Calculations on W_Cr (13-fold site) in RuCr3 (P4/mmm) (substituted fraction x = 1/24) with r2SCAN meta-GGA (remark: doubtful) yield an electronic density of states near the Fermi level (within about 0.4 eV) of 0.729 states/eV per atom, a spin polarisation near the Fermi level of 48.64 %, a cell spin magnetic moment of 13.41 μB and a highest spin moment of any atom of 2.056 μB.